Calculated properties

compound	symmetry	case	functional	surface energy per unit area [J/m2]
CuSb	P63/mmc	(11-22) facet	PBEsol	0.8
Heusler Cu2TiAl	-	(100) facet	r2SCAN	2.1
pyrochlore Y2Mn2O7	-	(211) facet	r2SCAN	1.9
LaCu3Al2	Cmmm	(130) facet	r2SCAN	1.4